First-principles data

ordered GaP₀.₆Sb₀.₄ [I4̄m2, no. 119] by r²SCAN → mean electron effective mass 0.10 electron masses
ordered In₀.₂₅Ga₀.₅Al₀.₂₅Sb [P3m1, no. 156] by r²SCAN (remark: doubtful: the gap is so narrow that the bands may be inverted) → mean electron effective mass 0.05 electron masses
HHfIO [R3̄m, no. 166] by HSE06+D3(BJ) → mean electron effective mass 0.69 electron masses
cesium thorium gold selenide Cs₂ThAu₂Se₄ [C2/m, no. 12] by MGGAC → mean electron effective mass 0.79 electron masses
CsLi2As [R-3m] by r²SCAN → mean electron effective mass 0.26 electron masses
Br₃H₃Hf₃S₂Te [Cm, no. 8] by optB88-vdW (remark: doubtful) → mean electron effective mass 0.70 electron masses
As₂H₃K₃Na₃Sb [R3, no. 146] by SOGGA → mean electron effective mass 0.19 electron masses
AsB₂BaBiO₇ [R3, no. 146] by r2SCAN+D3(BJ)-ATM → mean electron effective mass 0.72 electron masses